First-principles data

Compound, Symmetry, System, Method, Spacing of the B-B neighbours stretched most by the load at 0% strain in tension [Å], Spacing of the B-B neighbours stretched most by the load at 1% strain in tension [Å], Spacing of the B-B neighbours stretched most by the load at 2.5% strain in tension [Å], Spacing of the B-B neighbours stretched most by the load at 5% strain in tension [Å], Spacing of the B-B neighbours stretched most by the load at 7.5% strain in tension [Å], Spacing of the B-B neighbours stretched most by the load at 8.8% strain in tension [Å]
hexagonal B2 Zr1, P6/mmm, "AlB2 prototype, [10-10] tensile loading, all other stresses zero", r2SCAN, 1.829, 1.850, 1.884, 1.949, 2.040, 2.100